{"formula": "the reaction Al(CH3)3Cl* → Al(CH3)3* + Cl* on Al-terminated Al3Ti(110)", "xc": "harmonic transition-state theory on RPBE//rev-vdW-DF2", "remark": "only an estimate, as no saddle converged", "200 °C forward rate constant, log10(k/s⁻¹)": 12.3, "300 °C forward rate constant, log10(k/s⁻¹)": 12.6, "400 °C forward rate constant, log10(k/s⁻¹)": 12.8, "300 °C reverse rate constant per site at unit coverages, log10(k/s⁻¹)": 12.9}
{"formula": "the reaction SiH(CH3)3* → SiH(CH3)2* + CH3* on Ru(0001)", "xc": "harmonic transition-state theory on RPBE//rev-vdW-DF2", "remark": "it probably has a faster way to split; the reactant is unbound in this method, so this means little", "200 °C forward rate constant, log10(k/s⁻¹)": -5.2, "300 °C forward rate constant, log10(k/s⁻¹)": -2.6, "400 °C forward rate constant, log10(k/s⁻¹)": -0.7}
{"formula": "the reaction CH2CHCHC* → CHCHCHC* + H* on Al-terminated γ-TiAl(110)", "xc": "harmonic transition-state theory on RPBE//rev-vdW-DF2", "200 °C forward rate constant, log10(k/s⁻¹)": 5.2, "300 °C forward rate constant, log10(k/s⁻¹)": 6.5, "400 °C forward rate constant, log10(k/s⁻¹)": 7.5, "300 °C reverse rate constant per site at unit coverages, log10(k/s⁻¹)": 2.6}
{"formula": "decomposition of chemisorbed or physisorbed CH3C(CH2)OH to surface-bound CH3C(CH)OH and H on Ni/Si-terminated NiSi(111)", "xc": "harmonic transition-state theory on RPBE//rev-vdW-DF2", "200 °C forward rate constant, log10(k/s⁻¹)": 4.9, "300 °C forward rate constant, log10(k/s⁻¹)": 6.6, "400 °C forward rate constant, log10(k/s⁻¹)": 7.9, "300 °C reverse rate constant per site at unit coverages, log10(k/s⁻¹)": 5.0, "log10 of the reaction probability per incident gas molecule at 300 °C": -6.5}
{"formula": "reaction NHNH* → 2 NH* on N-terminated ε-TaN(10-11)", "xc": "harmonic transition-state theory on rev-vdW-DF2", "remark": "this method missed its lab check on barriers", "200 °C forward rate constant, log10(k/s⁻¹)": 4.6, "300 °C forward rate constant, log10(k/s⁻¹)": 6.2, "400 °C forward rate constant, log10(k/s⁻¹)": 7.3, "300 °C reverse rate constant per site at unit coverages, log10(k/s⁻¹)": -12.4, "log10 of the reaction probability per incident gas molecule at 300 °C": 0.0}
{"formula": "the reaction CH3OH* → CH2OH* + H* on Mo(110)", "xc": "harmonic transition-state theory on optB88-vdW//rev-vdW-DF2", "remark": "the same calculation in rev-vdW-DF2 missed its lab check on barriers", "200 °C forward rate constant, log10(k/s⁻¹)": 5.3, "300 °C forward rate constant, log10(k/s⁻¹)": 6.4, "400 °C forward rate constant, log10(k/s⁻¹)": 7.3, "300 °C reverse rate constant per site at unit coverages, log10(k/s⁻¹)": 2.0, "log10 of the reaction probability per incident gas molecule at 300 °C": -2.4}
{"formula": "the reaction Pt(CH3)2(Cp)* → Pt(CH3)(Cp)* + CH3* on Si-terminated PtSi(011) (axes b < a < c)", "xc": "harmonic transition-state theory on optB88-vdW//rev-vdW-DF2", "remark": "the same calculation in rev-vdW-DF2 missed its lab check on barriers; the barrier may be far too high, as the path may not begin at the reactant's lowest pose", "200 °C forward rate constant, log10(k/s⁻¹)": 5.3, "300 °C forward rate constant, log10(k/s⁻¹)": 6.7, "400 °C forward rate constant, log10(k/s⁻¹)": 7.8}
{"formula": "the reaction CH* → C* + H* on Si-terminated MnP-type RhSi(011) (axes b < a < c)", "xc": "harmonic transition-state theory on r²SCAN+rVV10//rev-vdW-DF2", "remark": "the same calculation in rev-vdW-DF2 missed its lab check on barriers", "200 °C forward rate constant, log10(k/s⁻¹)": -2.2, "300 °C forward rate constant, log10(k/s⁻¹)": 0.5, "400 °C forward rate constant, log10(k/s⁻¹)": 2.4, "300 °C reverse rate constant per site at unit coverages, log10(k/s⁻¹)": 5.8}
{"formula": "reaction Al(acac)I2* → AlI2* + acac* on Al-terminated θ-CuAl2(001)", "case": "acac: acetylacetonate", "xc": "harmonic transition-state theory on optB88-vdW//rev-vdW-DF2", "remark": "the same calculation in rev-vdW-DF2 missed its lab check on barriers; an adsorbate has partly split; DFT didn't follow the whole path", "200 °C forward rate constant, log10(k/s⁻¹)": 2.4, "300 °C forward rate constant, log10(k/s⁻¹)": 4.3, "400 °C forward rate constant, log10(k/s⁻¹)": 5.7}
{"formula": "cleavage of hydrogen from surface-bound CH3CCH, with CH3CC and H both staying adsorbed, on RuAl(100) terminated by aluminum", "xc": "harmonic transition-state theory on rev-vdW-DF2", "remark": "this method missed its lab check on barriers; the program warned about an electronic state", "200 °C forward rate constant, log10(k/s⁻¹)": 4.8, "300 °C forward rate constant, log10(k/s⁻¹)": 6.3, "400 °C forward rate constant, log10(k/s⁻¹)": 7.3}
{"formula": "the reaction Zn(C2H5)* + H* → Zn* + C2H6* on W(110)", "xc": "harmonic transition-state theory on r²SCAN+rVV10//rev-vdW-DF2", "remark": "the same calculation in rev-vdW-DF2 missed its lab check on barriers; a lower path, on which other bonds change too, may exist", "log10 of the forward rate coefficient in s⁻¹ per surface site at 200 °C, for unit coverages of the reactants": -3.2, "log10 of the forward rate coefficient in s⁻¹ per surface site at 300 °C, for unit coverages of the reactants": -0.4, "log10 of the forward rate coefficient in s⁻¹ per surface site at 400 °C, for unit coverages of the reactants": 1.6, "300 °C reverse rate constant per site at unit coverages, log10(k/s⁻¹)": 1.9}
{"formula": "cleavage of iodine from surface-bound SiCl2I, with SiCl2 and I both staying adsorbed, on NbSi2(10-12) terminated by silicon", "xc": "harmonic transition-state theory on r²SCAN+rVV10//rev-vdW-DF2", "remark": "the same calculation in rev-vdW-DF2 missed its lab check on barriers", "200 °C forward rate constant, log10(k/s⁻¹)": 11.9, "300 °C forward rate constant, log10(k/s⁻¹)": 12.0, "400 °C forward rate constant, log10(k/s⁻¹)": 12.1, "300 °C reverse rate constant per site at unit coverages, log10(k/s⁻¹)": 7.1}
{"formula": "elementary step MoO(NH2)Cl2* → MoO(NH2)Cl* + Cl* on β-Mo2N(001) (Mo/N termination)", "xc": "harmonic transition-state theory on rev-vdW-DF2", "remark": "this method missed its lab check on barriers; the program warned about an electronic state", "200 °C forward rate constant, log10(k/s⁻¹)": 7.2, "300 °C forward rate constant, log10(k/s⁻¹)": 8.3, "400 °C forward rate constant, log10(k/s⁻¹)": 9.0, "300 °C reverse rate constant per site at unit coverages, log10(k/s⁻¹)": 9.8}
{"formula": "reaction TiF4* + SiCl3* → TiF3* + SiCl3F* on Si-terminated C49-TiSi2(021) (axes a < c < b)", "xc": "harmonic transition-state theory on r²SCAN+rVV10//rev-vdW-DF2", "remark": "the same calculation in rev-vdW-DF2 missed its lab check on barriers; the saddle is only one stage's, and another may be higher; DFT didn't follow the whole path", "log10 of the forward rate coefficient in s⁻¹ per surface site at 200 °C, for unit coverages of the reactants": 3.8, "log10 of the forward rate coefficient in s⁻¹ per surface site at 300 °C, for unit coverages of the reactants": 5.2, "log10 of the forward rate coefficient in s⁻¹ per surface site at 400 °C, for unit coverages of the reactants": 6.1}
{"formula": "reaction Ni(Me-amd)2* + H* → Ni(Me-amd)* + HMe-amd* on Al/Ni-terminated NiAl(110)", "case": "HMe-amd: N,N'-dimethylacetamidine, Me-amd: N,N'-dimethylacetamidinate", "xc": "harmonic transition-state theory on r²SCAN+rVV10//rev-vdW-DF2", "remark": "the same calculation in rev-vdW-DF2 missed its lab check on barriers; the saddle is only one stage's, and another may be higher; DFT didn't follow the whole path", "log10 of the forward rate coefficient in s⁻¹ per surface site at 200 °C, for unit coverages of the reactants": -0.6, "log10 of the forward rate coefficient in s⁻¹ per surface site at 300 °C, for unit coverages of the reactants": 1.7, "log10 of the forward rate coefficient in s⁻¹ per surface site at 400 °C, for unit coverages of the reactants": 3.3, "300 °C reverse rate constant per site at unit coverages, log10(k/s⁻¹)": 7.0}
{"formula": "the reaction BF* + H* → HF* + B* on Rh(211)", "xc": "harmonic transition-state theory on RPBE//rev-vdW-DF2", "log10 of the forward rate coefficient in s⁻¹ per surface site at 200 °C, for unit coverages of the reactants": -7.3, "log10 of the forward rate coefficient in s⁻¹ per surface site at 300 °C, for unit coverages of the reactants": -3.7, "log10 of the forward rate coefficient in s⁻¹ per surface site at 400 °C, for unit coverages of the reactants": -1.2, "300 °C reverse rate constant per site at unit coverages, log10(k/s⁻¹)": 7.6}
{"formula": "the reaction chain-C6* → CCCC* + C2* on Si-terminated NiSi2(111)", "case": "chain-C6: a chain of bare carbon atoms", "xc": "harmonic transition-state theory on r²SCAN+rVV10//rev-vdW-DF2", "remark": "the same calculation in rev-vdW-DF2 missed its lab check on barriers; the surface itself rearranges", "200 °C forward rate constant, log10(k/s⁻¹)": -4.7, "300 °C forward rate constant, log10(k/s⁻¹)": -1.4, "400 °C forward rate constant, log10(k/s⁻¹)": 1.0, "300 °C reverse rate constant per site at unit coverages, log10(k/s⁻¹)": 6.1}
{"formula": "splitting of Ti(NH2)(HF)F* into Ti(NH2)F* + HF* on the mixed nitrogen/titanium-terminated TiN(100) surface", "xc": "harmonic transition-state theory on RPBE//rev-vdW-DF2", "remark": "freeing the products takes more than this barrier; a reactant or product has no intact minimum", "200 °C forward rate constant, log10(k/s⁻¹)": 12.2, "300 °C forward rate constant, log10(k/s⁻¹)": 12.3, "400 °C forward rate constant, log10(k/s⁻¹)": 12.4}
{"formula": "the reaction CHNH* → CH* + NH* on Si-terminated CoSi2(111)", "xc": "harmonic transition-state theory on r²SCAN+rVV10//rev-vdW-DF2", "remark": "the same calculation in rev-vdW-DF2 missed its lab check on barriers", "200 °C forward rate constant, log10(k/s⁻¹)": -2.6, "300 °C forward rate constant, log10(k/s⁻¹)": 0.2, "400 °C forward rate constant, log10(k/s⁻¹)": 2.2, "300 °C reverse rate constant per site at unit coverages, log10(k/s⁻¹)": 9.2}
{"formula": "reaction Ir(EtCp)(chd)* + O* → Ir(cyclo[CH2CHCHCHCHCH])(EtCp)* + OH* on Ir(111) precovered with 7.4 O per nm²", "case": "1.61 nm² cell, chd: 1,3-cyclohexadiene", "xc": "harmonic transition-state theory on RPBE//rev-vdW-DF2", "remark": "includes a transfer of charge that depends on the cell, and is probably overstated; an adsorbed state may be short-lived; the barrier may be too high, as the path starts above the reactants' lowest state; may be too fast, as any rise to the separated fragments isn't counted", "log10 of the forward rate coefficient in s⁻¹ per surface site at 200 °C, for unit coverages of the reactants": 4.9, "log10 of the forward rate coefficient in s⁻¹ per surface site at 300 °C, for unit coverages of the reactants": 6.3, "log10 of the forward rate coefficient in s⁻¹ per surface site at 400 °C, for unit coverages of the reactants": 7.3}
{"formula": "reaction Ti(N(CH3)2)2* → Ti(CH3NCH2)(N(CH3)2)* + H* on Si-terminated TiSi(210) (axes b < c < a)", "xc": "harmonic transition-state theory on r²SCAN+rVV10//rev-vdW-DF2", "remark": "the same calculation in rev-vdW-DF2 missed its lab check on barriers; the barrier may be too low, as DFT didn't follow the whole path", "200 °C forward rate constant, log10(k/s⁻¹)": 6.3, "300 °C forward rate constant, log10(k/s⁻¹)": 7.4, "400 °C forward rate constant, log10(k/s⁻¹)": 8.3, "300 °C reverse rate constant per site at unit coverages, log10(k/s⁻¹)": 7.3}
{"formula": "reaction SiH2N(CH3)2(a) → SiHN(CH3)2(a) + H(a) on δ-Ni2Si(100), Ni termination, b < a < c axis convention", "xc": "harmonic transition-state theory on RPBE//rev-vdW-DF2", "200 °C forward rate constant, log10(k/s⁻¹)": 11.6, "300 °C forward rate constant, log10(k/s⁻¹)": 11.9, "400 °C forward rate constant, log10(k/s⁻¹)": 12.2, "300 °C reverse rate constant per site at unit coverages, log10(k/s⁻¹)": 13.0}
{"formula": "cleavage of hydrogen from surface-bound SiHBr2, with SiBr2 and H both staying adsorbed, on Mo3Si(110) terminated by silicon", "xc": "harmonic transition-state theory on rev-vdW-DF2", "remark": "this method missed its lab check on barriers", "200 °C forward rate constant, log10(k/s⁻¹)": 9.0, "300 °C forward rate constant, log10(k/s⁻¹)": 9.7, "400 °C forward rate constant, log10(k/s⁻¹)": 10.2, "300 °C reverse rate constant per site at unit coverages, log10(k/s⁻¹)": 11.6}
{"formula": "the reaction SiFN(CH3)2* → N(CH3)2* + SiF* on Si-terminated tetragonal MoSi2(112)", "xc": "harmonic transition-state theory on optB88-vdW//rev-vdW-DF2", "remark": "the same calculation in rev-vdW-DF2 missed its lab check on barriers; the surface itself rearranges", "200 °C forward rate constant, log10(k/s⁻¹)": 11.0, "300 °C forward rate constant, log10(k/s⁻¹)": 11.4, "400 °C forward rate constant, log10(k/s⁻¹)": 11.7, "300 °C reverse rate constant per site at unit coverages, log10(k/s⁻¹)": 11.5}